orthorhombic AuNiCa [Imma] was studied in r2SCAN, where its calcium 3d density of states at the Fermi energy per eV per calcium atom equals 0.18, its nickel 3d density of states at the Fermi energy per eV per nickel atom equals 0.47 and its gold 5d density of states at the Fermi energy per eV per gold atom equals 0.079.
orthorhombic Au3CuLa3 [Imm2] was studied in r2SCAN, where its lanthanum 5d density of states at the Fermi energy per eV per lanthanum atom equals 1.23, its lanthanum 4f density of states at the Fermi energy per eV per lanthanum atom equals 0.12, its copper 3d density of states at the Fermi energy per eV per copper atom equals 0.063 and its gold 5d density of states at the Fermi energy per eV per gold atom equals 0.053.
tetragonal Ga4Ir3NiCa2 [P-4m2] was studied in r2SCAN, where its calcium 3d density of states at the Fermi energy per eV per calcium atom equals 0.18, its nickel 3d density of states at the Fermi energy per eV per nickel atom equals 0.29, its iridium 5d density of states at the Fermi energy per eV per iridium atom equals 0.36, its gallium 4s density of states at the Fermi energy per eV per gallium atom equals 0.055 and its gallium 4p density of states at the Fermi energy per eV per gallium atom equals 0.28.
Within r2SCAN, orthorhombic Pd3MgCa3 [Cmcm] is found to have a calcium 3d density of states at the Fermi energy per eV per calcium atom of 0.30 and a palladium 4d density of states at the Fermi energy per eV per palladium atom of 0.11.
Within r2SCAN, tetragonal Al2Ni9Sc [P4/mmm] is found to have a scandium 3d density of states at the Fermi energy per eV per scandium atom of 0.19, a nickel 3d density of states at the Fermi energy per eV per nickel atom of 0.67 and an aluminum 3p density of states at the Fermi energy per eV per aluminum atom of 0.12.
monoclinic Pd2IrRuLa8 [P2/m] was studied in r2SCAN, where its lanthanum 5d density of states at the Fermi energy per eV per lanthanum atom equals 0.92, its lanthanum 4f density of states at the Fermi energy per eV per lanthanum atom equals 0.084, its ruthenium 4d density of states at the Fermi energy per eV per ruthenium atom equals 0.16, its iridium 5d density of states at the Fermi energy per eV per iridium atom equals 0.11 and its palladium 4d density of states at the Fermi energy per eV per palladium atom equals 0.095.
Within r2SCAN, tetragonal AlPt5Pd2 [I4/mmm] is found to have a palladium 4d density of states at the Fermi energy per eV per palladium atom of 0.92, a platinum 5d density of states at the Fermi energy per eV per platinum atom of 0.91 and an aluminum 3p density of states at the Fermi energy per eV per aluminum atom of 0.073.
Within r2SCAN, orthorhombic PtVTi2 [Ama2] is found to have a titanium 3d density of states at the Fermi energy per eV per titanium atom of 0.81, a vanadium 3d density of states at the Fermi energy per eV per vanadium atom of 1.01 and a platinum 5d density of states at the Fermi energy per eV per platinum atom of 0.24.
orthorhombic Ga2Sr3Ba [Pmc21] was studied in r2SCAN, where its barium 5d density of states at the Fermi energy per eV per barium atom equals 0.26, its strontium 4d density of states at the Fermi energy per eV per strontium atom equals 0.32, its gallium 4s density of states at the Fermi energy per eV per gallium atom equals 0.011 and its gallium 4p density of states at the Fermi energy per eV per gallium atom equals 0.92.
La2Zn4Ga3Si [P-4m2] was studied in r2SCAN, where its lanthanum 5d density of states at the Fermi energy per eV per lanthanum atom equals 0.46, its lanthanum 4f density of states at the Fermi energy per eV per lanthanum atom equals 0.12, its zinc 3d density of states at the Fermi energy per eV per zinc atom equals 0.013, its gallium 4s density of states at the Fermi energy per eV per gallium atom equals 0.035, its gallium 4p density of states at the Fermi energy per eV per gallium atom equals 0.33 and its silicon 3p density of states at the Fermi energy per eV per silicon atom equals 0.25.
hexagonal ZrMg14Ca [P-6m2] was studied in r2SCAN, where its calcium 3d density of states at the Fermi energy per eV per calcium atom equals 0.79 and its zirconium 4d density of states at the Fermi energy per eV per zirconium atom equals 2.26.
Within r2SCAN, orthorhombic AlNiTa [Amm2] is found to have a tantalum 5d density of states at the Fermi energy per eV per tantalum atom of 1.19, a nickel 3d density of states at the Fermi energy per eV per nickel atom of 0.75 and an aluminum 3p density of states at the Fermi energy per eV per aluminum atom of 0.19.
triclinic Bi6Ba8O21 [P-1] was studied in r2SCAN, where its barium 5d density of states at the Fermi energy per eV per barium atom equals 0.007, its bismuth 6s density of states at the Fermi energy per eV per bismuth atom equals 0.14, its bismuth 6p density of states at the Fermi energy per eV per bismuth atom equals 0.022 and its oxygen 2p density of states at the Fermi energy per eV per oxygen atom equals 0.13.
Within r2SCAN+rVV10, orthorhombic Pu2NiCsSe4 [Cmcm] is found to have a nickel 3d density of states at the Fermi energy per eV per nickel atom of 1.31, a plutonium 6d density of states at the Fermi energy per eV per plutonium atom of 0.081, a plutonium 5f density of states at the Fermi energy per eV per plutonium atom of 0.44 and a selenium 4p density of states at the Fermi energy per eV per selenium atom of 0.055.
orthorhombic CoFe2Zr3 [Cmmm] was studied in r2SCAN, where its zirconium 4d density of states at the Fermi energy per eV per zirconium atom equals 0.40, its iron 3d density of states at the Fermi energy per eV per iron atom equals 0.80 and its cobalt 3d density of states at the Fermi energy per eV per cobalt atom equals 0.28.
Within r2SCAN, La10Sn3Bi3 [P-62m] is found to have a lanthanum 5d density of states at the Fermi energy per eV per lanthanum atom of 0.76, a lanthanum 4f density of states at the Fermi energy per eV per lanthanum atom of 0.064, a tin 5s density of states at the Fermi energy per eV per tin atom of 0.007, a tin 5p density of states at the Fermi energy per eV per tin atom of 0.11, a bismuth 6s density of states at the Fermi energy per eV per bismuth atom of 0.008 and a bismuth 6p density of states at the Fermi energy per eV per bismuth atom of 0.076.